Computed values

At the r2SCAN+rVV10 level, monoclinic lithium bismuth selenide (LiBiSe₂) (C2/c) shows a volume of 24.1 Å³ per atom.
At the r2SCAN+U+rVV10 level, monoclinic thallium titanium oxide (Tl₂Ti₅O₁₁) (P2₁/m) shows a volume of 17.0 Å³ per atom.
According to r²SCAN, Nb15CrC16 (Im-3m) has a volume of 11.2 Å³ per atom.
At the r²SCAN level, BiAlO3 (I4/m) shows a volume of 12.7 Å³ per atom.
According to r2SCAN+rVV10, orthorhombic magnesium nickel copper antimonide (MgNiCu₂Sb₂) (I2₁2₁2₁) has a volume of 17.6 Å³ per atom.
According to r2SCAN+U, tetragonal lead vanadium oxide (PbVO₄) (I4₁/a) has a volume of 12.5 Å³ per atom.
According to HSEsol, rhombohedral CuIn₂₇As₂₇I (R3) has a volume of 27.7 Å³ per atom.
At the r2SCAN+rVV10 level, monoclinic K₂ZnZrSe₃S (Cm) shows a volume of 25.3 Å³ per atom.